An O atom (bonded to 1 In, 1 Ga and 1 Zn; 3.94 Å from the defect) at interstitial H (charge -1; as a hydroxyl; nearest metals Ga at 2.3 Å, Zn at 2.6 Å, In at 2.8 Å, In at 2.8 Å and Zn at 2.9 Å) in amorphous InGaZnO4 of low density (5.53 g/cm³) was studied in r2SCAN (remark: such values missed their lab check; a learned potential made the glass; it may ionize in a larger cell; metals trap two of the electrons, and in HSE06 such forms are almost never as stable as charge +1; includes a lasting rearrangement of the glass), where its quadrupole coupling C_Q of ¹⁷O equals 3.87 MHz and its field-gradient asymmetry η equals 0.69.

An O atom (bonded to 3 In; 3.06 Å from the defect) at interstitial H (charge +1; as a hydroxyl; nearest metals In at 2.5 Å, In at 2.7 Å, Zn at 2.7 Å, In at 2.9 Å and In at 3.1 Å) in amorphous In-Ga-Zn-O (In:Ga:Zn = 10:1:1) was studied in HSE06 on r²SCAN geometries (remark: such values missed their lab check; a learned potential made the glass), where its quadrupole coupling C_Q of ¹⁷O equals 4.18 MHz.

Within LAK on r²SCAN geometries, an O atom (bonded to 1 In, 1 Ga and 2 Zn at 1.92 to 2.20 Å) in amorphous In-Ga-Zn-O (In:Ga:Zn = 1:1:2) (no defects, quench #2) (remark: such values missed their lab check; a learned potential made the glass) is found to have a quadrupole coupling C_Q of ¹⁷O of 1.96 MHz.

Within r2SCAN, an O atom (bonded to 2 Ga and 1 Zn; 1.95 Å from the defect) at interstitial H (charge -1; as a hydroxyl; nearest metals Zn at 2.5 Å, Zn at 2.7 Å, Zn at 2.8 Å, Ga at 2.9 Å and Ga at 3.0 Å) in amorphous gallium zinc oxide with an atomic Ga:Zn ratio of 1:2 (remark: such values missed their lab check; a learned potential made the glass; it may ionize in a larger cell; metals trap two of the electrons, and in HSE06 such forms are almost never as stable as charge +1) is found to have a quadrupole coupling C_Q of ¹⁷O of 3.55 MHz and a field-gradient asymmetry η of 0.22.

An O atom (bonded to 1 In, 1 Ga and 2 Zn; to 1 In, 1 Ga and 1 Zn without the defect; 3.46 Å from the defect) at an O vacancy holding one H (charge +1; as H on metal; the missing O was bonded to 1 In and 2 Ga; nearest metals Ga at 2.1 Å, Ga at 2.4 Å, In at 2.7 Å, Zn at 3.2 Å and Zn at 3.2 Å) in amorphous In-Ga-Zn oxide (In:Ga:Zn = 2:1:2) was studied in r2SCAN (remark: such values missed their lab check; a learned potential made the glass), where its quadrupole coupling C_Q of ¹⁷O equals 4.52 MHz and its field-gradient asymmetry η equals 0.69.

An O atom (bonded to 4 In; 3.94 Å from the defect) at interstitial H (charge -1; as H on metal; nearest metals In at 1.8 Å, In at 1.9 Å, Ga at 2.8 Å, Ga at 3.2 Å and In at 3.5 Å) in amorphous indium gallium oxide with an atomic In:Ga ratio of 3:1 was studied in r2SCAN (remark: such values missed their lab check; a learned potential made the glass; usually not the lowest form at this charge), where its quadrupole coupling C_Q of ¹⁷O equals 1.91 MHz and its field-gradient asymmetry η equals 0.73.

Within LAK on r²SCAN geometries, an O atom (bonded to 1 Ga and 2 Zn; 3.06 Å from the defect) at interstitial H (charge +1; as a hydroxyl; nearest metals Zn at 2.4 Å, Zn at 2.6 Å, Zn at 2.6 Å, Zn at 3.0 Å and Ga at 3.0 Å) in amorphous gallium zinc oxide with an atomic Ga:Zn ratio of 1:5 (remark: such values missed their lab check; a learned potential made the glass) is found to have a quadrupole coupling C_Q of ¹⁷O of -4.19 MHz.

Within LAK on r²SCAN geometries, an O atom (bonded to 2 In and 2 Ga; 3.04 Å from the defect) at interstitial H (charge +1; as a hydroxyl; nearest metals Ga at 2.3 Å, In at 2.5 Å, Ga at 2.7 Å, Ga at 2.8 Å and In at 3.1 Å) in amorphous indium gallium oxide with an atomic In:Ga ratio of 1:2 (remark: such values missed their lab check; a learned potential made the glass; the sign means little, as η is near 1) is found to have a quadrupole coupling C_Q of ¹⁷O of 1.19 MHz.